[hybrid DFT (HSE06)] GeSnC in I4₁md (remark: doubtful: it relaxed to a cell whose proportions differ from the given one's by over 8%): density of electronic states g(E) within roughly 0.4 eV on either side of the Fermi level = 0.254 states/eV per atom
[AM05] Co₄CuAg in P4/mmm, superlattice with 1/1 periodicity: density of electronic states g(E) within roughly 0.4 eV on either side of the Fermi level = 0.955 states/eV per atom, degree of spin polarisation around E_F = -54.28 %, maximum site-projected spin moment = 1.562 μ_B